First-principles data

Calculations on the band of the antisymmetric C-H stretch of CH3 bonded to N (the higher in wavenumber of 2 such; 10 modes per cell) at the reacting site after the step Al-O-H* + Hf(NMe2)4 → Al-O-Hf(NMe2)3* + HNMe2 (earlier: AlMe3 monomer binds at O-H and loses Me as CH4, then H2O replaces the grafted group's Me with OH, releasing CH4 (twice)) on α-cristobalite SiO2(101) with 4.9 single silanols per nm² (1.6 nm² cell) with r2SCAN+rVV10 (remark: the product may have lower forms) yield an average length of the stretching bonds of 1.097 angstrom and a k_∥ (Cartesian, interatomic, along the bond) of 28.7 eV/Å².